First-principles data

tin tantalum niobium oxide (SnTaNbO$_6$) in #8, (010)-oriented surface, film thickness 7.7 Å by HSE06 → surface energy 0.46 J/m2
NbV7B8 in C2 by r2SCAN → atomic volume 9.3 Å³ per atom
scandium cobalt indium germanide (Sc$_3$CoIn$_3$Ge$_2$) in #157, Pb-on-Ge substitution (Pb$_{Ge}$), 1-in-6 replacement by PBEsol → DOS within ~0.4 eV of E$_F$ 0.475 states/eV per atom
V$_2$Mn$_3$Al intermetallic in #123, Ni-on-Mn substitution (Ni$_{Mn}$) (next to 6 Mn and 8 V), 1-in-12 replacement by PBEsol → DOS within ~0.4 eV of E$_F$ 0.910 states/eV per atom, DOS spin polarization near E$_F$ -37.46 %, total magnetization of the cell 4.625 μ_B, largest single-site spin moment (m$_{max}$) 1.035 μ_B
ScZr$_2$Zn$_5$ intermetallic in #139 by BEEF-vdW (remark: doubtful: it includes the strain energy of another functional's geometry) → formation enthalpy -0.27 eV atom⁻¹
V$_6$Mo$_2$Mn intermetallic in #12, (001)-oriented surface, film thickness 12.6 Å by HSE06 → work function φ 3.55 eV
Sc4TiIn5 in P4/mmm by PBEsol+DMFT → long-time d-shell moment in the paramagnet (maximum over sites) 0.486 μ_B, maximum short-time (τ = 0) d-shell moment 1.713 μ_B, quasiparticle mass enhancement 1/Z 1.087
tungsten ruthenium oxide (WRuO$_4$) in #65, neutral Ru-on-W antisite defect (Ru$_{W}$), supercell size: 24 atoms, reference: pure elements by LDA (remark: doubtful: it includes the strain energy of another functional's geometry) → energy of formation 2.72 eV
In$_3$Ga$_2$PAs$_4$ in #8, neutral Ga-on-In antisite defect (Ga$_{In}$) (next to 2 As and 2 P), periodic cell with 30 atoms by HSE06 → calculated largest gap near E$_F$ 0.773 eV, calculated ε(lowest unoccupied) − ε(highest occupied) 0.773 eV
ScPdP in Pnma by PBEsol → atomic volume 15.3 Å³ per atom
YSc2In2N5 in R3m, Si substituting for N (next to 3 In and 3 Sc), 20% Si by PBEsol → calculated ε(lowest unoccupied) − ε(highest occupied) 0.000 eV
CdZn$_2$Se$_2$Te (11$\bar{2}$0) surface in #156, film thickness 6.3 Å by PBEsol → ionisation energy 5.53 eV
Mg$_4$La$_2$IrCu intermetallic in #38, neutral Mg vacancy (V$_{Mg}$) (next to 2 Cu, 1 Ir, 5 La and 4 Mg), supercell size: 24 atoms, reference: pure elements by PET-OMat-S (machine-learned potential) → energy of formation 1.26 eV
strontium yttrium lutetium fluoride (SrYLuF$_8$) in #5 by PBEsol → atomic volume 12.8 Å³ per atom
pyrite-type PdN$_2$ in #205, Cd-on-Pd substitution (Cd$_{Pd}$), 12.5% Cd-doped by r2SCAN (remark: doubtful) → ΔV$_{atom}$/V$_{atom}$ 2.766 %
MgPtPd$_4$ intermetallic in #65, (100)-oriented surface, film thickness 3.9 Å by PBEsol → work function φ 4.79 eV